Simulation summary

Q: What does r2SCAN+rVV10 give for (NOF2)(BF4) [#1]?
A: The E_form is -1.68 eV/atom.

Task: estimate the HSEsol result for SrZn(CN2)2 [Ccce].
Answer: E_form -0.47 eV/atom